First-principles data

Compound  Space group  System  Functional  Remark  Result
Rh(acac) + HI → RhH(acac)I (oxidative addition, gas phase)  -  acac: acetylacetonate  collision theory for hard spheres 5 Å across  not checked against measurements; no saddle was found, and the real rate may be far lower; one step's saddle wasn't found in DFT; needs a change of spin, so may be far slower; may be far slower at low pressure  log10 of the upper limit to the high-pressure rate constant (cm³ molecule⁻¹ s⁻¹) for the singlet pathway at 100 °C -9.6; log10 of the upper limit to the high-pressure rate constant (cm³ molecule⁻¹ s⁻¹) for the singlet pathway at 200 °C -9.6; log10 of the upper limit to the high-pressure rate constant (cm³ molecule⁻¹ s⁻¹) for the singlet pathway at 300 °C -9.5; log10 of the upper limit to the high-pressure rate constant (cm³ molecule⁻¹ s⁻¹) for the singlet pathway at 400 °C -9.5
gas-phase reaction Mn(MeCp)2 → Mn(MeCp) + MeCp  -  -  CCSD(T)//PBE0-D3(BJ)  not checked against measurements; a ground state's spin is unsure  BDE_298 301.0 kJ mol⁻¹
gallium phosphide  F-43m, cubic  slip by 1/2[1-10] on the (111) plane, on the shuffle plane, 3% out-of-plane stretch, constant-stress work term included  DFT-r2SCAN  -  magnitude of the slip vector 3.855 angstrom
bixbyite In2O3  Ia-3  F on O's site next to a vacancy of In, charge -1, spin 1/2, on the In site with 6 O at a mean 2.19 Å, about C1 symmetry, nucleus: O with 3 In at 2.10 to 2.11 Å, 2.99 Å from the atom with the most spin  DFT-HSE06  this charge is never the stable one  l = 1 component of the spin population in the atom's PAW sphere 0.023 electrons
F-covered amorphous SiO<sub>2</sub> (4.1 F atoms/nm²)  -  ligand transfer F* + Hacac → acac* + HF, which hands acac to a top Si atom (originally bonded to 3 O and 1 F), A = 1.45 nm² per surface cell  HSE06-D3(BJ)//r2SCAN+rVV10  not checked against measurements; one patch of a glass that a learned potential made  initial-state adsorption energy E<sub>ads</sub> (negative values indicate binding) -0.67 eV; net reaction energy including product desorption, relative to the separated reactants 0.42 eV; E(adsorbed products) − E(separated reactants) 0.26 eV; reaction energy of the product desorption step 0.16 eV
clean W(110)  -  reaction [C8H19O3P]* + Mo(CO)6 → [C8H19O3P]Mo(CO)5* + CO at a full inhibitor layer of octylphosphonic acid (bound by OctPO3H2 → PC8H18O3* + ½ H2; 5.4 per nm²), slab cell with a surface area of 1.48 nm²  r2SCAN+rVV10  not checked against measurements; from a constrained structure, not a true saddle  energy of the transition state with respect to the separated reactants 6.53 eV; activation energy from the adsorbed state 7.04 eV
elementary step cyclo[C(C(CH<sub>2</sub>)<sub>2</sub>)CH(O)CHC(CH)CHCH]* -> cyclo[C(C(CH<sub>2</sub>)<sub>2</sub>)CH(O)CHC(C)CHCH]* + H* on the Ru(0001) surface  -  -  optB88-vdW//rev-vdW-DF2  the same calculation in rev-vdW-DF2 missed its lab check  activation barrier relative to the adsorbed reactant 0.38 eV
a-In–Ga–Zn–O with cation ratio In:Ga:Zn = 4:2:3  -  In atom (neighbours O at 2.04, 2.07, 2.11, 2.19 and 2.34 Å; nearest metal Ga at 3.31 Å; 2.31 Å from the defect) at an O vacancy (charge +2; the missing O was bonded to 3 In; nearest metals In at 2.3 Å, In at 2.4 Å, In at 2.7 Å, Ga at 3.0 Å and Zn at 3.1 Å)  DFT-r2SCAN  such values missed their lab check, which had only other elements; a learned potential made the glass; includes a lasting rearrangement of the glass  ¹¹⁵In NMR quadrupolar coupling parameter C_Q -360 MHz; η<sub>Q</sub> 0.44
interstitial H near the interface of SiO2 on Si0.75Ge0.25(110) strained to Si  -  8.5 Å into the Si0.75Ge0.25 from interface 2, bonded to 2 Si at charge +1, bonded to 1 Si at charge -1  DFT-HSE06  one site in one model; a metastable level; this method missed its lab check  Franck–Condon (vertical) charge transition level, 0 → -1, above the Si<sub>0.75</sub>Ge<sub>0.25</sub> valence band edge 0.35 eV; lattice relaxation energy following the vertical 0 → -1 transition 0.12 eV; ΔQ between the relaxed geometries of charge states 0 and -1 1.5 amu^½ Å
one Mo atom on free-standing monolayer 1H-NbS2 with one S vacancy in the upper face  -  -  RPBE on rev-vdW-DF2 geometries  not checked against measurements; a trap on the path costs more to leave; from below, a trap on the path costs more to leave  penetration barrier from above, relative to the landing site 1.53 eV; penetration barrier from below, relative to the landing site 1.55 eV
amorphous In-Ga-O with In:Ga = 1:5  -  O atom (bonded to 1 In and 2 Ga; 3.63 Å from the defect) at interstitial H (charge -1; as a hydroxyl; nearest metals Ga at 2.3 Å, Ga at 2.4 Å, In at 2.6 Å, Ga at 2.8 Å and Ga at 3.0 Å)  DFT-r2SCAN  not checked against measurements; a learned potential made the glass; metals trap two of the electrons, and in HSE06 such forms are almost never as stable as charge +1; without the cell's charged background, about 0.2 eV higher per unit of positive charge; with the core hole its sign may differ  initial-state O 1s core-level binding energy shift relative to the O average in the defect-free film 0.27 eV; initial-state ΔBE(O 1s) vs. the same atom without the defect -0.47 eV
Ta(NH<sub>3</sub>)Br<sub>4</sub> on N-terminated ε-TaN(10-11)  -  -  optB88-vdW//rev-vdW-DF2  the same calculation in rev-vdW-DF2 missed its lab check; some starts fell apart, so it may be short-lived  formation energy (reference phases: Ta(s), HBr(g), NH<sub>3</sub>(g), H<sub>2</sub>(g)) -8.88 eV
the gas-phase reaction La(NEt2)3 → LaH(NEt2)2 + EtN=CHMe  -  -  PBE0-D3(BJ)  not checked against measurements; the saddle lies below the separated products  H<sub>TS</sub> − H<sub>reactants</sub> at 298 K, single step 99.4 kJ mol⁻¹; Δ‡S (one step, 298 K, 1 bar) 3 J/(mol K)
Mg-doped antipolar orthorhombic Pbca ZrO<sub>2</sub> with 9.38% Mg on the cation sites and 4.69% charge-compensating O vacancies on the O sites  -  no applied stress, one SQS realization with cell contents Zr<sub>29</sub>Mg<sub>3</sub>O<sub>61</sub>  r2SCAN+rVV10  -  mean net Bader charge of Mg 1.77 e; mean net Bader charge of Zr 2.68 e; mean net Bader charge of O -1.36 e
anatase TiO2  I41/amd  B on O's site  DFT-HSE06  -  highest thermodynamically stable charge state 5 e; lower end of the stable charge-state range 0.00 e
cleavage of hydrogen from surface-bound CH<sub>3</sub>C, with CH<sub>2</sub>C and H both staying adsorbed, on NbSi<sub>2</sub>(10-12) terminated by silicon  -  -  rev-vdW-DF2  not checked against measurements  reaction energy with each species adsorbed separately 0.03 eV
m-hafnium oxide  -  Cr incorporated on the Hf sublattice, charge -1, spin 3/2, about C1 symmetry, nucleus: O with 1 Cr at 1.92 Å and 2 Hf at 2.02 to 2.11 Å, 1.92 Å from the atom with the most spin  r2SCAN on HSE06 geometries  in a test radical the isotropic part was over 25% off the all-electron value  ¹⁷O Fermi contact term 1.33 MHz; anisotropic ¹⁷O hyperfine coupling constant b (A∥ = a + 2b) 1.67 MHz
clean Cu(111)  -  reaction HfCp(NMe2)3 → C11H22HfN3* + H* (by C-H scission; HfCp(NMe2)3 = (cyclopentadienyl)tris(dimethylamido)hafnium) at a full inhibitor layer of CF3COOH (bound by CF3COOH → C2O2F3* + ½ H2; 6.1 per nm²), 1.48 nm² periodic slab, gas held at 10 Pa  transition-state theory on rev-vdW-DF2//r2SCAN+rVV10  not checked against measurements; a higher saddle may lie on the way; a surface atom is drawn up, over an unknown barrier; an unconfirmed saddle; the adsorbed precursor is ionized, so this holds only at about one per cell; the inhibitors move aside, over an unknown barrier; with estimated vibrations  Arrhenius parameter E<sub>a</sub> for the rate constant from the adsorbed state at 250 °C 2.55 eV; log10 of the first-order rate constant for reaction of the adsorbed species, in s⁻¹, at 250 °C -11.8
amorphous InGaZnO4 (cooled at 270 K/ps)  -  O atom (of a hydroxyl; neighbours Ga at 1.93 Å (which has 4 O), In at 2.35 Å (6 O); H at 0.975 Å; 0.97 Å from the defect) at interstitial H (charge +1; as a hydroxyl; nearest metals Ga at 2.4 Å, In at 2.6 Å, In at 2.8 Å, Zn at 2.9 Å and Ga at 3.1 Å)  HSE06 on r2SCAN geometries  such values missed their lab check; a learned potential made the glass  NQCC C_Q for ¹⁷O -6.10 MHz; η<sub>Q</sub> 0.52
Al<sub>6</sub>Re  Cmcm, orthorhombic  random substitution of rhenium by aluminum, Re-site fraction 43%, overall site fraction 6.1/100  DFT-PBEsol  the perfect host distorts too  typical d<sub>NN</sub>(Re–Re) 4.56 angstrom; typical separation of Re from its nearest Al neighbour 2.55 angstrom; typical d<sub>NN</sub>(Al–Al) 2.67 angstrom
gaseous Mo(CO)4(N2)  -  name: tetracarbonyl(dinitrogen)molybdenum  B2GP-PLYP-D3(BJ)//ωB97X-D3(BJ)  not checked against measurements  adiabatic ionization energy 8.23 eV; vertical EA 1.56 eV; adiabatic electron affinity (EA_a) 1.78 eV; anion VDE 1.91 eV
clean Al(111)  -  adsorbed product of the step SiMe3(NMe2) → SiMe3* + NMe2*, coverage = 0.91/nm2  r2SCAN on r2SCAN+rVV10 geometries  the product may have lower forms  work function Φ of the adsorbate/substrate system 3.86 eV
substrate-free ZrO<sub>2</sub> film 5 cation layers thick, cut parallel to the (-111) plane of the monoclinic P21/c crystal  -  H<sub>2</sub>O coverage of 2 per 44 Å² on each side  LDA on r2SCAN+rVV10 geometries  the same calculation in r2SCAN+rVV10 missed its lab check  specific surface energy (mean of both faces, relative to the crystal and free H2O at 0 K) 0.1 J m⁻²; ΔE per adsorbed H<sub>2</sub>O with respect to the clean film (negative when adsorption is favored) -1.631 eV
surface V_Ta on Ta<sub>2</sub>Si(101) (CuAl<sub>2</sub> prototype, Si/Ta termination)  -  without reconstruction, thermodynamically most stable termination  RPBE + transition-state theory with r2SCAN vibrations  the same calculation in r2SCAN missed its lab check on pure metals' adatoms; a lower path may exist; uses lower magnetic states in which it wasn't relaxed; this ideal face wouldn't be stable in equilibrium  log10 D of the defect itself, not weighted by its concentration, in cm²/s at 300 °C across [-1-11] -29.3
gaseous TaCl2(NMe2)⁺  -  doublet, cation of: dichloro(dimethylamido)tantalum  ωB97X-D3(BJ)  -  Ta–Cl interatomic distance (central atom to ligand) 2.231 angstrom; Ta–N separation 1.884 angstrom; Cl-Ta-Cl bond angle 125 °; Cl–Ta–N valence angle 117 °
the gas-phase reaction [Mg(NMe2)2]2 → 2 Mg(NMe2)2  -  -  ωB97M(2)//PBE0-D3(BJ)  not checked against measurements  dissociation enthalpy (T = 298 K) 253.5 kJ mol⁻¹
Ti-substituted HfO<sub>2</sub> (monoclinic, P21/c) with a Ti cation fraction of 12.5%  -  epitaxial constraint: polar phase (111), biaxial strain +2%, orientation of lowest energy for this phase, 1 SQS, Hf<sub>28</sub>Ti<sub>4</sub>O<sub>64</sub>  r2SCAN+rVV10  -  mean net Bader charge of Ti 2.35 e; mean net Bader charge of Hf 2.72 e; mean net Bader charge of O -1.34 e
gaseous WHF3⁻  -  doublet, anion of: trifluorohydridotungsten  ωB97X-D3(BJ)  a ground state's spin is unsure  W–H separation 1.783 angstrom; shortest distance from the central tungsten atom to a ligand fluorine atom 1.865 angstrom; longest centre–ligand distance r<sub>max</sub>(W–F) 1.982 angstrom; smallest F–W–F valence angle 91 °; largest fluorine–tungsten–fluorine bond angle 177 °; minimum bond angle θ(F–W–H) 89 °
wurtzite Al<sub>0.67</sub>Sc<sub>0.33</sub>N co-doped with Mg (4.17% of cation sites) and Ti (4.17% of cation sites)  -  cell and ions relaxed to zero stress, one Al<sub>28</sub>Sc<sub>16</sub>Ti<sub>2</sub>Mg<sub>2</sub>N<sub>48</sub> SQS cell, single ferroelectric domain  r2SCAN+rVV10  not checked against measurements  elastic stiffness C<sub>11</sub> 301 GPa; elastic stiffness C<sub>12</sub> 151 GPa; elastic stiffness C<sub>13</sub> 135 GPa; elastic stiffness C<sub>33</sub> 187 GPa; elastic stiffness C<sub>44</sub> 101 GPa
Si–C bond-breaking reaction of Si(OH)<sub>3</sub>-CH<sub>2</sub>CH<sub>2</sub>SiH<sub>3</sub> (a cluster modeling SiC or SiCO) with HF<sub>2</sub>⁻ in water  -  direct reaction in 1 M etchant without forming an adduct, 3 extra explicit solvent waters  ωB97M-V/SMD//B3LYP-D4  this method missed its lab check  Gibbs free energy barrier at 25 °C (largest rise from the reactants or any preceding minimum) 157.8 kJ mol⁻¹; log10 of the reaction rate per bond in 1/s from the Eyring equation at 25 °C with 1 M etchant -14.8; log10 of the bimolecular Eyring rate constant per bond (L mol⁻¹ s⁻¹, 25 °C, dilute limit) -14.8
silicon (100) surface in the 2×1 reconstruction with one hydrogen atom bonded to each dimer atom  -  Hf atom (in C13H17HfO; bonded to O and 10 C, and to Si of the surface) of the adsorbed product of the step Si-H* + Hf(MeCp)2Me(OMe) → Si-Hf(MeCp)2(OMe)* + CH4, coverage = 0.85/nm2  PBEsol ΔSCF on r2SCAN+rVV10 geometries  its lab check passed, but had no case like this; its calibration, in a metal, may not carry over; the product may have lower forms; less sure for a transition metal in a compound  Hf 4f7/2 binding energy (referenced to the vacuum level of the adsorbate-free surface, calibrated to one measured line) 20.25 eV
Al<sub>0.75</sub>Sc<sub>0.25</sub>N (wurtzite), Y content 8.33% of cation sites  -  (0001) thin film, -3% epitaxial strain, one Al<sub>32</sub>Sc<sub>12</sub>Y<sub>4</sub>N<sub>48</sub> SQS supercell, lowest unconstrained path found for ferroelectric switching of 48 f.u.  HSE06 on r2SCAN+rVV10 geometries  -  computed E<sub>g</sub> (at the transition state) 4.3 eV